Calculated properties

Crystal  Space group  Case  Theory  Result
WRh2Al  #123  (100) biaxial strain, ε = +1%  r2SCAN meta-GGA  c-axis lattice parameter 7.045 angstrom; density ρ 12.28 g/cc; mean distance to the closest neighbouring atom 2.623 angstrom; distance from tungsten to the closest atom in its first coordination shell 2.754 angstrom; longest center-to-vertex distance in the W coordination polyhedron 2.850 angstrom; out-of-plane strain normal to (100) -0.573 %
Pb4N2Se  #63  -  DFT (PBEsol)  average volume per atom 21.8 Å^3/atom
SnO2  #227  uniaxial [110] strain of -1.2%  BLYP  strain energy per atom 0.889 meV per atom; longitudinal stress in uniaxial tension (+) or compression (−) -1.487 GPa
CuScSe2  #156  -  HSE06 hybrid DFT  computed minimum direct band gap 2.258 eV; hole eff. mass (directional harmonic avg.) 0.328 m₀
La2CuN3  #71  (100) biaxial strain, ε = +1.2%  HSE06 hybrid DFT  net magnetic moment μ 0.04 μB/atom
Pb7SnS6Se2  C2/m  -1.5% biaxial strain in the (100) plane  r2SCAN meta-GGA  strain energy per atom 3.270 meV per atom; mean biaxial stress (tension positive) -1.264 GPa
Sb2OS2  #12  -  HSE06+D3  computed minimum direct band gap 1.925 eV; hole eff. mass (directional harmonic avg.) 1.284 m₀
ScGa2BN4  R3m  -  mTASK  hole eff. mass (directional harmonic avg.) 0.574 m₀
Ag4WO5  #87  (001) biaxial strain, ε = +2%  DFT (PBEsol)  strain energy per atom 3.328 meV per atom; mean biaxial stress (tension positive) 2.182 GPa
Bi2Sb4SeTe8  #8  under biaxial strain of +3.6% in the (001) plane, other dimensions fixed  DFT-LDA  computed minimum direct band gap 0.223 eV
In5Te6  #12  (010) biaxial strain, ε = -3%  r2SCAN meta-GGA  average volume per atom 30.1 Å^3/atom
TaNb5As6  Amm2  -  DFT (PBEsol)  electronic DOS in a window of about ±0.4 eV centered on the Fermi energy 0.271 states/eV per atom